DFT results

ZrMnNi4 [F-43m, cubic] was studied in DFT (r2SCAN), where its shortest Ni–Ni distance equals 2.37 Å, its dNN(Mn–Ni) equals 2.79 Å and its dNN(Zr–Ni) equals 2.80 Å.
Within DFT (r2SCAN), ZnGaAl4 [P2_1/m, monoclinic] is found to have a shortest Al–Al distance of 2.79 Å, a dNN(Zn–Al) of 2.79 Å and a dNN(Ga–Al) of 2.81 Å.
In6Ga [C2/m, monoclinic] was studied in DFT (r2SCAN), where its dNN(In–Ga) equals 2.83 Å and its shortest In–In distance equals 3.03 Å.
Li2NbI6 [R-3, rhombohedral] was studied in r2SCAN+rVV10, where its dNN(Nb–I) equals 2.81 Å and its dNN(Li–I) equals 2.94 Å.